Computed values

[DFT (r2SCAN)] AgBSSe in I2_12_12_1: ε_∞ (isotropic average) = 7.663, static refractive index n(0) averaged over directions = 2.768
[HSEsol] Nb4Mo in I4/m, -1% biaxial strain in the (001) plane: near-Fermi-level density of states (DOS, window half-width ≈ 0.2 eV) = 0.962 states/eV per atom